First-principles data

The Ca_Sr defect in SrZrPI (R3m) (1 in 7) was studied in sX-LDA (remark: doubtful: the average over energy may be far from the value at the Fermi level itself, and can even change the other way), where its density of states within about 0.4 eV of the Fermi level equals 0.555 states/eV per atom.